monoclinic ZrO₂ [#14], Hᵢ-Al_{Zr} associate, charge -1, spin 1/2, about C1 symmetry, nucleus: Zr with 7 O at 2.03 to 2.31 Å, 3.92 Å from the atom with the most spin; PBEsol on HSE06 geometries (remark: not checked against measurements; this charge is never the stable one); ⁹¹Zr nuclear quadrupole coupling constant (NQCC) -31.6 MHz
HfZrO₄ [#7], La_{Zr}-La_{Hf} associate, polar orthorhombic phase, Hf and Zr in alternate (001) planes, charge -1, spin 1/2, about C1 symmetry, nucleus: Zr with 7 O at 2.03 to 2.26 Å, 2.26 Å from the atom with the most spin; DD-PBE0 on HSE06 geometries (remark: this charge is never the stable one; the defect's images may have set the spin's place); ⁹¹Zr nuclear quadrupole coupling constant (NQCC) -34.4 MHz; net unpaired spin inside the atomic Voronoi polyhedron -0.004 electrons